Computed values

compound & space group & case & functional & remark & relative energy taking the P3m1 atomic ordering with 0% unlike-species pairs as zero [meV atom⁻¹] \\
\hline
Nb2SSeTe2 & P3m1 & P3m1 atomic arrangement with 10% mixed pairs & optPBE-vdW & doubtful: it includes the strain energy of another functional's geometry & -2.548 \\
WMo$_{3}$S$_{4}$Se$_{2}$Te$_{2}$ & P3m1 & P3m1-type order, 8% pairs of dissimilar atoms & PET-OMat-S+D3(BJ) (machine-learned potential) & - & -0.332 \\